Simulation summary

formula & symmetry & system & theory & average DOS within approximately ±0.4 eV of the Fermi level [states/eV per atom] \\
\hline
HfZrMo4N6 & No. 149 & +1% biaxial (0001) strain at constant perpendicular cell length & r2SCAN+SOC & 0.307 \\
Ti4SSe6Te & P3m1 & - & PBE+D3(BJ) & 0.373 \\
Zr2Ti2Hf3Si5 & No. 5 & at 6 GPa & r2SCAN+rVV10 & 0.606 \\
TiMo2VTe8 & No. 6 & (001)-plane biaxial strain: -3.6% & r2SCAN+rVV10 & 0.488 \\